At the DFT (r2SCAN) level, C2 Sc3 Se2 Y1 (P3m1, #156) shows a PDOS(E<sub>F</sub>) of yttrium 4d orbitals per eV per atom of Y of 0.051, a PDOS(E<sub>F</sub>) of scandium 3d orbitals per eV per atom of Sc of 0.045, a PDOS(E<sub>F</sub>) of carbon 2p orbitals per eV per atom of C of 0.017 and a PDOS(E<sub>F</sub>) of selenium 4p orbitals per eV per atom of Se of 0.024.
According to DFT (r2SCAN), lanthanum orthovanadate (LaVO<sub>4</sub>) (I4<sub>1</sub>/a, #88) has a second-order elastic constant C<sub>11</sub> of 201 GPa, a second-order elastic constant C<sub>12</sub> of 115 GPa, a second-order elastic constant C<sub>13</sub> of 99.8 GPa, a second-order elastic constant C<sub>33</sub> of 188 GPa, a second-order elastic constant C<sub>44</sub> of 50.9 GPa and a second-order elastic constant C<sub>66</sub> of 59.6 GPa.